{"compound": "ordered GeS0.25Te0.75", "space_group": "Cm", "system": "I(Te) defect (site 1 of 4), 1 out of 12", "method": "hybrid DFT (HSE06)", "remark": "doubtful: it includes the strain energy of another functional's geometry", "substitutional energy [eV]": 1.0}
{"compound": "β-Ge3N4", "space_group": "P63/m", "system": "Ag substituting for Ge, 5.56% Ag", "method": "DD-RSH-CAM", "theoretical energy of the lowest unoccupied state relative to the highest occupied state [eV]": 1.722, "net spin magnetic moment per cell [μ_B]": 3, "highest spin magnetic moment among all atomic sites [μ_B]": 0.688}
{"compound": "tantalum tin selenide (Ta2SnSe4)", "space_group": "Imm2", "system": "(100) facet, t_film = 6.8 Å", "method": "DFT (r2SCAN)", "average DOS within approximately ±0.2 eV of the Fermi level [states/eV per atom]": 0.316}
{"compound": "rubidium potassium copper antimonide (RbK4CuSb2)", "space_group": "R-3m", "method": "SCAN+rVV10", "electron effective mass [m_e]": 0.21}
{"compound": "CdGa2SnO6", "space_group": "C2/c", "system": "(001) surface, 8.3 Å film", "method": "MACE-MPA-0 (machine-learned potential)", "surface formation energy [J m-2]": 0.9}
{"compound": "Pt5Al", "space_group": "P4/mmm", "system": "neutral Pt vacancy (site 2 of 3), 54-atom cell", "method": "DFT (PBEsol)", "average DOS within approximately ±0.4 eV of the Fermi level [states/eV per atom]": 0.977}
{"compound": "WSeTe", "space_group": "C2/m", "system": "nanosheet, 1 ML", "method": "vdW-DF", "average DOS within approximately ±0.2 eV of the Fermi level [states/eV per atom]": 0.266}
{"compound": "Na2TeF6", "space_group": "P312", "method": "WC", "elastic stiffness c44 [GPa]": 14.68, "Γ-point frequency of the computational cell's topmost phonon branch [cm^-1]": 492.1, "ν_VRH": 0.297, "polycrystalline longitudinal elastic wave velocity v_l [km s⁻¹]": 3.636, "speed of sound (shear waves, polycrystal) [km s⁻¹]": 1.952, "elastic Debye temperature θ_D [K]": 259.4}
{"compound": "IrRhZnSn", "system": "(110) film, about 9 Å thick, with Pt for the outermost Ir", "method": "rev-vdW-DF2", "average DOS within approximately ±0.2 eV of the Fermi level [states/eV per atom]": 0.333}
{"compound": "Sc-Zr compound Sc3Zr", "space_group": "C2/m", "system": "N(i)[0] defect, supercell size: 32 atoms, chemical potential limit: Sc-rich", "method": "DFT (PBEsol)", "E_f [eV]": -3.8}
{"compound": "Ba-La-Pd-Ga compound BaLaPd2Ga2", "space_group": "P-3m1", "system": "(11-20) facet, t_film = 4.5 Å", "method": "BEEF-vdW", "remark": "doubtful", "average DOS within approximately ±0.2 eV of the Fermi level [states/eV per atom]": 0.955}
{"compound": "Ba-Pt-Pd-In compound BaPtPdIn2", "space_group": "P4/nmm", "system": "Ba(i)[0] defect, 30 atoms per supercell", "method": "DFT (PBEsol)", "average DOS within approximately ±0.4 eV of the Fermi level [states/eV per atom]": 0.521}
{"compound": "Hf2Ti2SnS10", "space_group": "C2/m", "system": "sheet, 2 layers", "method": "rev-vdW-DF2", "ionization potential [eV]": 6.6}
{"compound": "ferropseudobrookite (FeTi2O5)", "method": "HISS", "remark": "doubtful", "theoretical largest spacing between adjacent energy levels near the Fermi level [eV]": 3.058}
{"compound": "CaHgBr2", "space_group": "R-3m", "method": "DFT (r2SCAN)", "theoretical direct gap E_g,dir [eV]": 3.710}
{"compound": "Sn2Ge3Si", "space_group": "Cm", "method": "DFT (PBEsol)", "VRH shear modulus G [GPa]": 37.24, "polycrystalline Young's modulus (Hill) [GPa]": 92.48, "ν_VRH": 0.241, "polycrystalline longitudinal elastic wave velocity v_l [km s⁻¹]": 4.597, "speed of sound (shear waves, polycrystal) [km s⁻¹]": 2.683, "elastic Debye temperature θ_D [K]": 299.6}
{"compound": "yttrium zinc oxide (YZn2O6)", "space_group": "P-31m", "method": "DFT (PBEsol)", "volume per atom [Å3/atom]": 12}
{"compound": "HgZn2Te3", "space_group": "Cc", "system": "(010) surface, 19.8 Å film", "method": "HSEsol", "theoretical electronic band gap [eV]": 1.6}
{"compound": "Au-Sn-Bi compound Au4Sn2Bi3", "space_group": "C2/m", "method": "WC", "average DOS within approximately ±0.2 eV of the Fermi level [states/eV per atom]": 0.483}
{"compound": "Pb3CdSSe3", "space_group": "Imm2", "system": "nanosheet, 1 ML", "method": "rVV10", "energy of cleavage [J m-2]": 0.5}
{"compound": "TiMoSi2C4", "space_group": "P3m1", "system": "Va(Si)[0] defect (site 2 of 2), 32 atoms per supercell", "method": "hybrid DFT (HSE06)", "average DOS within approximately ±0.4 eV of the Fermi level [states/eV per atom]": 0.171}
{"compound": "stannite Cu2ZnSiTe4", "space_group": "I-42m", "system": "C(Si) defect, 1 out of 5", "measured": "undoped Cu2ZnSiTe4 (tetragonal, I-42m): band gap = 1.47 eV", "method": "DSH", "remark": "doubtful", "theoretical largest spacing between adjacent energy levels near the Fermi level [eV]": 0.936}
{"compound": "TaW2Mo", "space_group": "Immm", "system": "(010) surface, 8.9 Å film", "method": "DFT (LDA)", "average DOS within approximately ±0.2 eV of the Fermi level [states/eV per atom]": 0.679}
{"compound": "Sc-Co-Sn compound Sc5Co4Sn", "space_group": "P4/mmm", "system": "(110) facet, t_film = 4.3 Å", "method": "DFT (PBEsol)", "remark": "doubtful", "highest spin magnetic moment among all atomic sites [μ_B]": 0.843}